DFT results

When the (10-11) surface of La2Pd6Al in R-3m (9.6 Å film) is calculated with HSE06, the work function is 3.71 eV.

We ran r2SCAN+SOC on Mo4BSi (101) in P4/mcc (slab thickness = 7.4 Å) (remark: doubtful: it includes the strain energy of another functional's geometry) and found that its E_surf is 2.67 J/m2.

We ran HSE06 on CdCu2SiS2Te2 in C2 and found that its theoretical largest energy gap near the Fermi level is 1.640 eV and its theoretical occupied-unoccupied gap is 1.640 eV.

When Mg3Ge2 in P4/mbm is calculated with TM, the DOS within ~0.4 eV of EF is 0.298 states/eV per atom.

When Cu4RhSc in F-43m is calculated with r2SCAN+SOC, the DOS within ~0.4 eV of EF is 0.601 states/eV per atom.

We ran PBEsol on the neutral point defect O_{i} in Ni2PtMn in P4/mmm (32-atom supercell) (remark: doubtful: two programs disagree under PBEsol) and found that its M_tot per cell is 37.14 μ_B and its maximum atom-resolved spin moment is 3.272 μ_B.

When the neutral point defect V_{Mg} (site 1 of 2) in Cd4Mg2SeTe5 in Pmm2 (24-atom supercell) is calculated with r2SCAN+rVV10 (remark: doubtful: the moment doesn't fit the electron count, so bands are partly filled on this k-mesh), the M_tot per cell is 1.752 μ_B and the maximum atom-resolved spin moment is 0.240 μ_B.

We ran PBEsol on the (010) surface of Au3GaSn in P21/m (6.3 Å film) and found that its work function is 4.68 eV.

When the (001) surface of Y2Pt in Pnma (8.7 Å film) is calculated with r2SCAN+D3(BJ)-ATM, the work function is 2.78 eV.

We ran HSE12 on the (11-20) surface of BeHgS2 in R3m (3.7 Å film) and found that its theoretical smallest direct gap is 3.873 eV.

When the point defect Se_{S} (3-fold site) in TlMo6S8 in R-3 (1 out of 16) is calculated with PET-OMAD-S (machine-learned potential), the energy of substitution is 0.56 eV.

When Zn3PtBa in Cmc21 is calculated with MACE-MPA-0 (machine-learned potential), the Hill shear modulus is 17.56 GPa, the Hill-averaged Young's modulus is 46.43 GPa, the Poisson's ratio (Hill) is 0.322, the polycrystalline longitudinal sound velocity is 2.928 km/s, the transverse elastic wave velocity in the polycrystal is 1.500 km/s and the θD from elastic constants is 177.2 K.